Computed values

compound; case; theory; remark; result
wurtzite Zn0.67Mg0.33O with scandium substituted on 12.5% of cation sites and a compensating cation-vacancy concentration of 6.25% of cation sites; fully relaxed, single Zn23Mg16Sc6O48 SQS, single domain; HSE06 hybrid DFT; not checked against measurements; "piezoelectric constant e31 -0.41 C/m²; piezoelectric constant e15 -0.30 C/m²; piezoelectric constant e31,f of a clamped film -1.99 C/m²"
polar orthorhombic (Pca21) HfO2 with Sc on 9.38% of the cation sites and V on 9.38% of the cation sites; stress-free, one quasi-random Hf26Sc3V3O64 cell, single domain, axis 1 the long one and 3 along the polarization as counted from fluorite; DFT (PBEsol); not checked against measurements; "piezoelectric constant e31 -2.16 C/m²; piezoelectric constant e32 -1.23 C/m²; piezoelectric constant e15 -0.72 C/m²; piezoelectric constant e24 0.39 C/m²"